Calculated properties

ZrAuIn (P-62m) was studied in r2SCAN+rVV10, where its magnetic moment per atom equals 0.00 μ_B/atom.
Within r2SCAN+rVV10, rock-salt LaTe (Fm-3m) is found to have a magnetic moment per atom of 0.00 μ_B/atom.
Within DFT-r2SCAN, half-Heusler MgAuSn is found to have a magnetic moment per atom of 0.00 μ_B/atom.
SrMg8Cd7Te4Se12 (P1) was studied in HSEsol, where its magnetic moment per atom equals 0.00 μ_B/atom.
HfMoSb4 (Cm) was studied in DFT-HSE06, where its magnetic moment per atom equals 0.00 μ_B/atom.
Within DFT-r2SCAN, PuMnAl2 (Cmcm) is found to have a magnetic moment per atom of 0.74 μ_B/atom.
D019 Ti3Ga (P63/mmc) was studied in r2SCAN+rVV10, where its magnetic moment per atom equals 0.00 μ_B/atom.
Within r2SCAN+rVV10, InAsSe (P21/m) is found to have a magnetic moment per atom of 0.00 μ_B/atom.
Within r2SCAN+U, Sr8Cu7MgF32 (Immm) (remark: the magnetic order is undecided) is found to have a magnetic moment per atom of 0.02 μ_B/atom.
Within DFT-r2SCAN, perovskite SrSnO3 (Pnma) is found to have a magnetic moment per atom of 0.00 μ_B/atom.
TlHoTe2 (R-3m) was studied in r2SCAN+rVV10 (remark: 4f moments left out), where its magnetic moment per atom equals 0.00 μ_B/atom.
BiAlO4 (Cmmm) was studied in DFT-r2SCAN, where its magnetic moment per atom equals 0.00 μ_B/atom.
LiSr15Cu8Ir8O48 (P1) was studied in r2SCAN+U, where its magnetic moment per atom equals 0.00 μ_B/atom.
Within DFT-r2SCAN, V4Cr5 (I4/mmm) is found to have a magnetic moment per atom of 0.00 μ_B/atom.
Within DFT-r2SCAN, Zn32Ta15SbO72 (P3) is found to have a magnetic moment per atom of 0.00 μ_B/atom.
Within r2SCANh, PbMg28Cd2ZnO32 (I4/mmm) is found to have a magnetic moment per atom of 0.00 μ_B/atom.